Computed values

According to harmonic transition-state theory on r²SCAN+rVV10//rev-vdW-DF2, the reaction Ru(cyclo[CH2CHCHCHCHCH])(CO)3* → Ru(CO)3* + cyclo[CH2CHCHCHCHCH]* on Ru(10-15) (remark: the same calculation in rev-vdW-DF2 missed its lab check on barriers; an adsorbate's ring lies on the surface, and has nearly left its metal) has a log10 of the rate constant of the forward reaction in s⁻¹ at 200 °C of 9.1, a log10 of the rate constant of the forward reaction in s⁻¹ at 300 °C of 9.8 and a log10 of the rate constant of the forward reaction in s⁻¹ at 400 °C of 10.3. At the harmonic transition-state theory on optB88-vdW//rev-vdW-DF2 level, the elementary step *PH → *H + *P on the Si-terminated (110) surface of Mo<sub>5</sub>Si<sub>3</sub> (remark: the same calculation in rev-vdW-DF2 missed its lab check on barriers; the barrier may be too low, as DFT didn't follow the whole path) shows a log10 of the rate constant of the forward reaction in s⁻¹ at 200 °C of 11.5, a log10 of the rate constant of the forward reaction in s⁻¹ at 300 °C of 11.8, a log10 of the rate constant of the forward reaction in s⁻¹ at 400 °C of 12.0 and a log10 of the reverse rate coefficient in s⁻¹ per surface site at 300 °C, for unit coverages of the reacting species of 5.8. At the harmonic transition-state theory on RPBE//rev-vdW-DF2 level, AlBr<sub>2</sub>* → AlBr* + Br* over the clean Al-terminated D023-ZrAl<sub>3</sub>(110) surface shows a log10 of the rate constant of the forward reaction in s⁻¹ at 200 °C of 10.3, a log10 of the rate constant of the forward reaction in s⁻¹ at 300 °C of 10.7, a log10 of the rate constant of the forward reaction in s⁻¹ at 400 °C of 11.0 and a log10 of the reverse rate coefficient in s⁻¹ per surface site at 300 °C, for unit coverages of the reacting species of 10.6. According to harmonic transition-state theory on r²SCAN+rVV10//rev-vdW-DF2, the reaction AlCpCl* → Al(Cp)* + Cl* on Al/Cu-terminated θ-CuAl2(101) (remark: the same calculation in rev-vdW-DF2 missed its lab check on barriers) has a log10 of the rate constant of the forward reaction in s⁻¹ at 200 °C of 12.7, a log10 of the rate constant of the forward reaction in s⁻¹ at 300 °C of 12.6, a log10 of the rate constant of the forward reaction in s⁻¹ at 400 °C of 12.6 and a log10 of the reverse rate coefficient in s⁻¹ per surface site at 300 °C, for unit coverages of the reacting species of 11.2. At the harmonic transition-state theory on rev-vdW-DF2 level, the reaction Ir(cyclo[CCH2CH2CHCHCH2CH2CH])(EtCp)* → Ir(EtCp)* + cyclo[CCH2CH2CHCHCH2CH2CH]* on Si-terminated IrSi(011) (axes b < a < c) (remark: this method missed its lab check on barriers; the barrier may be far too high, as the path may not begin at the reactant's lowest pose) shows a log10 of the rate constant of the forward reaction in s⁻¹ at 200 °C of -0.6, a log10 of the rate constant of the forward reaction in s⁻¹ at 300 °C of 1.9, a log10 of the rate constant of the forward reaction in s⁻¹ at 400 °C of 3.6 and a log10 of the reverse rate coefficient in s⁻¹ per surface site at 300 °C, for unit coverages of the reacting species of -5.8. At the harmonic transition-state theory on rev-vdW-DF2 level, the reaction Hf(CH3O)(MeCp)(CH3)* → Hf(CH3O)(MeCp)* + CH3* on Hf/N-terminated HfN(100) (remark: this method missed its lab check on barriers; the saddle has no imaginary mode on a rigid slab) shows a log10 of the rate constant of the forward reaction in s⁻¹ at 200 °C of 5.4, a log10 of the rate constant of the forward reaction in s⁻¹ at 300 °C of 6.6, a log10 of the rate constant of the forward reaction in s⁻¹ at 400 °C of 7.5 and a log10 of the reverse rate coefficient in s⁻¹ per surface site at 300 °C, for unit coverages of the reacting species of 7.4. At the harmonic transition-state theory on rev-vdW-DF2 level, SiH<sub>2</sub>I<sub>2</sub>* → SiHI<sub>2</sub>* + H* on a RuSi(110) slab (CsCl type, Ru/Si-terminated) with a preadsorbed Cl coverage of 7.2 nm⁻² (0.97 nm² surface supercell) (remark: this method missed its lab check on clean surfaces' barriers; the layer rearranges into a higher form than its reference, and a lower one may exist; an adsorbed state may be short-lived; the surface itself rearranges) shows a log10 of the rate constant of the forward reaction in s⁻¹ at 200 °C of 4.3, a log10 of the rate constant of the forward reaction in s⁻¹ at 300 °C of 5.7 and a log10 of the rate constant of the forward reaction in s⁻¹ at 400 °C of 6.8. According to harmonic transition-state theory on optB88-vdW//rev-vdW-DF2, the reaction MoH2(EtCp)2* → MoH2(EtCp)* + (EtCp)* on Mo(110) precovered with 9.1 O per nm² (1.75 nm² surface supercell) (remark: the same calculation in rev-vdW-DF2 missed its lab check on clean surfaces' barriers; an adsorbate's ring lies on the surface, and has nearly left its metal; may be too fast, as any rise to the separated fragments isn't counted) has a log10 of the rate constant of the forward reaction in s⁻¹ at 200 °C of 10.0, a log10 of the rate constant of the forward reaction in s⁻¹ at 300 °C of 10.4 and a log10 of the rate constant of the forward reaction in s⁻¹ at 400 °C of 10.7. According to harmonic transition-state theory on r²SCAN+rVV10//rev-vdW-DF2, the reaction CH2CCHCCH* → CHCCHCCH* + H* on Ir(100) (remark: the same calculation in rev-vdW-DF2 missed its lab check on barriers) has a log10 of the rate constant of the forward reaction in s⁻¹ at 200 °C of 8.6, a log10 of the rate constant of the forward reaction in s⁻¹ at 300 °C of 9.4, a log10 of the rate constant of the forward reaction in s⁻¹ at 400 °C of 9.9, a log10 of the reverse rate coefficient in s⁻¹ per surface site at 300 °C, for unit coverages of the reacting species of 6.6 and a log10 of the fraction of gas-phase collisions with the surface that lead to reaction at 300 °C of 0.0. According to harmonic transition-state theory on r²SCAN+rVV10//rev-vdW-DF2, the reaction AlH3(N(CH3)3)* → AlH3* + N(CH3)3* on Al/Co-terminated CoAl(110) precovered with 14.3 Al per nm² (0.91 nm² cell) (remark: the same calculation in rev-vdW-DF2 missed its lab check on clean surfaces' barriers; the slab's lower magnetic state isn't used; may be too fast, as any rise to the separated fragments isn't counted) has a log10 of the rate constant of the forward reaction in s⁻¹ at 200 °C of 5.3, a log10 of the rate constant of the forward reaction in s⁻¹ at 300 °C of 6.8, a log10 of the rate constant of the forward reaction in s⁻¹ at 400 °C of 8.0 and a log10 of the fraction of gas-phase collisions with the surface that lead to reaction at 300 °C of 0.0. According to harmonic transition-state theory on RPBE//rev-vdW-DF2, Rh(acac)3(ads) → Rh(CH<sub>3</sub>C(O)CHC(CH<sub>2</sub>)O)(acac)2(ads) + H(ads) on Al-precovered Rh(111) (11.4 Al/nm²) (1.57 nm² cell, acac: acetylacetonate) (remark: the surface itself rearranges; the layer has a lower arrangement that the search missed; the search may have missed a lower arrangement of the layer; may be too fast, as any rise to the separated fragments isn't counted) has a log10 of the rate constant of the forward reaction in s⁻¹ at 200 °C of 4.1, a log10 of the rate constant of the forward reaction in s⁻¹ at 300 °C of 5.6 and a log10 of the rate constant of the forward reaction in s⁻¹ at 400 °C of 6.6. At the harmonic transition-state theory on rev-vdW-DF2 level, H loss from adsorbed Mo(NH<sub>3</sub>)(PF<sub>3</sub>)<sub>3</sub> to give Mo(NH<sub>2</sub>)(PF<sub>3</sub>)<sub>3</sub>* and H* on β-Mo<sub>2</sub>N(001) with Mo/N termination (remark: this method missed its lab check on barriers; only an estimate, as no saddle converged) shows a log10 of the rate constant of the forward reaction in s⁻¹ at 200 °C of 8.3, a log10 of the rate constant of the forward reaction in s⁻¹ at 300 °C of 8.9, a log10 of the rate constant of the forward reaction in s⁻¹ at 400 °C of 9.4 and a log10 of the reverse rate coefficient in s⁻¹ per surface site at 300 °C, for unit coverages of the reacting species of -3.2. At the harmonic transition-state theory on RPBE//rev-vdW-DF2 level, the reaction Co(CH<sub>2</sub>CHCH<sub>2</sub>)(CO)<sub>3</sub>* → Co(CH<sub>2</sub>CHCH<sub>2</sub>)(CO)<sub>2</sub>* + CO* on Co/Si-terminated CoSi(100) precovered with 6.4 Cl per nm² (1.56 nm² surface supercell) (remark: the surface itself rearranges; the layer rearranges into a higher form than its reference, and a lower one may exist; the barrier may be too high, as the path starts above the reactants' lowest state; the saddle has no imaginary mode on a rigid slab; may be too fast, as any rise to the separated fragments isn't counted; the reactant is unbound in this method, so this means little) shows a log10 of the rate constant of the forward reaction in s⁻¹ at 200 °C of 4.0, a log10 of the rate constant of the forward reaction in s⁻¹ at 300 °C of 5.6 and a log10 of the rate constant of the forward reaction in s⁻¹ at 400 °C of 6.7. According to harmonic transition-state theory on RPBE//rev-vdW-DF2, the SiH<sub>3</sub>N(CH<sub>3</sub>)<sub>2</sub>* → N(CH<sub>3</sub>)<sub>2</sub>* + SiH<sub>3</sub>* step on Si-terminated CoSi<sub>2</sub>(111) already holding 1.8 PF<sub>3</sub>* per nm² (1.12 nm² surface supercell) (remark: a lower path may have been missed; may be too fast, as any rise to the separated fragments isn't counted; the reactant is unbound in this method, so this means little) has a log10 of the rate constant of the forward reaction in s⁻¹ at 200 °C of 7.7, a log10 of the rate constant of the forward reaction in s⁻¹ at 300 °C of 8.5 and a log10 of the rate constant of the forward reaction in s⁻¹ at 400 °C of 9.0. According to harmonic transition-state theory on r²SCAN+rVV10//rev-vdW-DF2, the reaction Ni(acac)2* → Ni(CH3C(O)CC(CH3)O)(acac)* + H* on Al/Ni-terminated NiAl(110) precovered with 4.9 C2H5 per nm² (1.64 nm² cell, acac: acetylacetonate) (remark: the same calculation in rev-vdW-DF2 missed its lab check on clean surfaces' barriers; may be too fast, as any rise to the separated fragments isn't counted) has a log10 of the rate constant of the forward reaction in s⁻¹ at 200 °C of -8.4, a log10 of the rate constant of the forward reaction in s⁻¹ at 300 °C of -5.1, a log10 of the rate constant of the forward reaction in s⁻¹ at 400 °C of -2.9 and a log10 of the reactive sticking probability at 300 °C, assuming no blocking by the layer of -16.5. At the harmonic transition-state theory on r²SCAN+rVV10//rev-vdW-DF2 level, the elementary step CH<sub>2</sub>CCHC(CH<sub>2</sub>)O* → CH<sub>2</sub>CCHCCH<sub>2</sub>* + O* on the Al/Cu-terminated η2-CuAl(001) surface, with cell axes ordered b < c < a (remark: the same calculation in rev-vdW-DF2 missed its lab check on barriers; a much lower path may exist) shows a log10 of the rate constant of the forward reaction in s⁻¹ at 200 °C of -3.4, a log10 of the rate constant of the forward reaction in s⁻¹ at 300 °C of -0.5, a log10 of the rate constant of the forward reaction in s⁻¹ at 400 °C of 1.5 and a log10 of the reverse rate coefficient in s⁻¹ per surface site at 300 °C, for unit coverages of the reacting species of -0.1. According to harmonic transition-state theory on RPBE//rev-vdW-DF2, the reaction MoCl5* + SiCl3* → MoCl4* + SiCl4* on Mo/Si-terminated tetragonal MoSi2(110) has a log10 k<sub>fwd</sub> (s⁻¹ per site, unit coverages) at 200 °C of 5.4, a log10 k<sub>fwd</sub> (s⁻¹ per site, unit coverages) at 300 °C of 6.7, a log10 k<sub>fwd</sub> (s⁻¹ per site, unit coverages) at 400 °C of 7.7 and a log10 of the reverse rate coefficient in s⁻¹ per surface site at 300 °C, for unit coverages of the reacting species of 6.1. According to harmonic transition-state theory on rev-vdW-DF2, the reaction SiH3CH3* → CH3* + SiH3* on Ni-terminated δ-Ni2Si(100) (axes b < a < c) precovered with 5.7 CO per nm² (1.05 nm² surface supercell) (remark: this method missed its lab check on clean surfaces' barriers; the layer rearranges into a higher form than its reference, and a lower one may exist; only an estimate, as no saddle converged) has a log10 of the rate constant of the forward reaction in s⁻¹ at 200 °C of -7.0, a log10 of the rate constant of the forward reaction in s⁻¹ at 300 °C of -3.6, a log10 of the rate constant of the forward reaction in s⁻¹ at 400 °C of -1.3, a log10 of the reverse rate coefficient in s⁻¹ per surface site at 300 °C, for unit coverages of the reacting species of -0.1 and a log10 of the reactive sticking probability at 300 °C, assuming no blocking by the layer of -8.5. According to harmonic transition-state theory on RPBE//rev-vdW-DF2, the reaction Ta(N(CH<sub>3</sub>)<sub>2</sub>)5(NH<sub>3</sub>)* = Ta(N(CH<sub>3</sub>)<sub>2</sub>)5* + NH<sub>3</sub>* on the ε-TaN(10-11) surface terminated by N has a log10 of the rate constant of the forward reaction in s⁻¹ at 200 °C of -4.3, a log10 of the rate constant of the forward reaction in s⁻¹ at 300 °C of -1.6 and a log10 of the rate constant of the forward reaction in s⁻¹ at 400 °C of 0.2. According to harmonic transition-state theory on RPBE//rev-vdW-DF2, SiF<sub>2</sub>CH<sub>3</sub>(ads) → SiFCH<sub>3</sub>(ads) + F(ads) on C54-TiSi<sub>2</sub>(131) (Si/Ti termination, a < b < c) (remark: a reactant or product has no intact minimum; further bonds break past the saddle) has a log10 of the rate constant of the forward reaction in s⁻¹ at 200 °C of 12.6, a log10 of the rate constant of the forward reaction in s⁻¹ at 300 °C of 12.6 and a log10 of the rate constant of the forward reaction in s⁻¹ at 400 °C of 12.6. According to harmonic transition-state theory on RPBE//rev-vdW-DF2, the reaction SiH3N(CH3)2* → N(CH3)2* + SiH3* on Si-terminated TaSi2(10-12) precovered with 3.9 N(CH3)2 per nm² (1.53 nm² cell) (remark: an adsorbed state may be short-lived; it may split as it lands; the barrier may be far too high, as the path may not begin at the reactant's lowest pose; the layer rearranges into a higher form than its reference, and a lower one may exist; a lower path, on which other bonds change too, may exist; may be too fast, as any rise to the separated fragments isn't counted; the reactant is unbound in this method, so this means little) has a log10 of the rate constant of the forward reaction in s⁻¹ at 200 °C of -10.7, a log10 of the rate constant of the forward reaction in s⁻¹ at 300 °C of -7.1 and a log10 of the rate constant of the forward reaction in s⁻¹ at 400 °C of -4.6. According to harmonic transition-state theory on RPBE//rev-vdW-DF2, CH<sub>3</sub>CH(CH<sub>3</sub>)NCCH<sub>3</sub>* dissociation to CH<sub>3</sub>CH(CH<sub>3</sub>)NCCH<sub>2</sub>* and H* on NiSi(010) with mixed Ni/Si termination (indexed with b < a < c) has a log10 of the rate constant of the forward reaction in s⁻¹ at 200 °C of 2.3, a log10 of the rate constant of the forward reaction in s⁻¹ at 300 °C of 4.1, a log10 of the rate constant of the forward reaction in s⁻¹ at 400 °C of 5.4 and a log10 of the reverse rate coefficient in s⁻¹ per surface site at 300 °C, for unit coverages of the reacting species of 5.4. According to harmonic transition-state theory on r²SCAN+rVV10//rev-vdW-DF2, CH<sub>3</sub>NH(a) → CH<sub>2</sub>NH(a) + H(a) on the Al-terminated (10-11) face of Ni<sub>2</sub>Al<sub>3</sub> (remark: the same calculation in rev-vdW-DF2 missed its lab check on barriers; the barrier may be too low, as DFT didn't follow the whole path) has a log10 of the rate constant of the forward reaction in s⁻¹ at 200 °C of -0.8, a log10 of the rate constant of the forward reaction in s⁻¹ at 300 °C of 1.6, a log10 of the rate constant of the forward reaction in s⁻¹ at 400 °C of 3.3 and a log10 of the reverse rate coefficient in s⁻¹ per surface site at 300 °C, for unit coverages of the reacting species of 1.3. According to harmonic transition-state theory on optB88-vdW//rev-vdW-DF2, the reaction ScI3* → ScI2* + I* on Al/Sc-terminated Al3Sc(111) precovered with 5.2 C2H5 per nm² (1.16 nm² cell) (remark: the same calculation in rev-vdW-DF2 missed its lab check on clean surfaces' barriers; the layer rearranges into a higher form than its reference, and a lower one may exist; getting through the layer probably has a higher barrier; only an estimate, as no saddle converged; may be too fast, as any rise to the separated fragments isn't counted) has a log10 of the rate constant of the forward reaction in s⁻¹ at 200 °C of -1.0, a log10 of the rate constant of the forward reaction in s⁻¹ at 300 °C of 1.3, a log10 of the rate constant of the forward reaction in s⁻¹ at 400 °C of 2.9 and a log10 of the reactive sticking probability at 300 °C, assuming no blocking by the layer of -3.1.